The etch step (*Si)2(*SiH)Si(OH) + HF(g) → (*Si)2SiF(OH) + *SiH2 (HF breaking the Si-Si dimer bond) on OH/H-terminated Si(100)-(2×1), one OH and one H per dimer, with the OH groups all on one side of the row (surface area of 1.18 nm² per cell) was studied in transition-state theory on RPBE//r2SCAN+rVV10 (remark: r2SCAN+rVV10 missed its lab check on barriers; a higher saddle may lie on the way; a lower path may exist), where its lg(r/s⁻¹) per free surface site at 25 °C, starting from the gas at a pressure of 1 Torr equals -20.7, its lg(r/s⁻¹) per free surface site at 250 °C, starting from the gas at a pressure of 1 Torr equals -10.5, its lg(r/s⁻¹) per free surface site at 600 °C, starting from the gas at a pressure of 1 Torr equals -5.0, its log10 of the rate coefficient in s⁻¹ for crossing the activation barrier from the adsorbed state, 25 °C equals -16.9, its log10 of the rate coefficient in s⁻¹ for crossing the activation barrier from the adsorbed state, 250 °C equals -4.0 and its log10 of the rate coefficient in s⁻¹ for crossing the activation barrier from the adsorbed state, 600 °C equals 3.0.